According to HSE06 (partly with r2SCAN force constants) + T-matrix and Boltzmann transport, Te on C's site in 3C-SiC (F-43m) (charge +1, 1 unpaired electron, no free-carrier scattering) (remark: the same calculation in r2SCAN missed its lab check on dopants that give free carriers; the defect's scattering is probably a little low; leaves out scattering by the defect's spin or reorientation; may not be converged in the phonon mesh; rough, as it's largely extrapolated to long waves) has a κ_lat(300 K) at a defect concentration of 1×10²¹ cm⁻³ of 55.4 W/(m·K).